Simulation summary

1. one Na atom on free-standing monolayer 1H-MoS2 with one S vacancy in the upper face, at 2% biaxial tension: rev-vdW-DF2 on r2SCAN+rVV10 geometries (remark: not checked against measurements) penetration barrier from above, relative to the landing site 6.18 eV, through-layer migration barrier for an atom landing on the lower face, relative to its landing site 5.92 eV
2. one Nb atom on free-standing monolayer h-BN with a 21.8° tilt boundary of pentagons and heptagons, with B-B bonds: r2SCAN+rVV10 (remark: not checked against measurements; assumes that the spin changes freely) penetration barrier from above, relative to the landing site 2.78 eV, through-layer migration barrier for an atom landing on the lower face, relative to its landing site 2.69 eV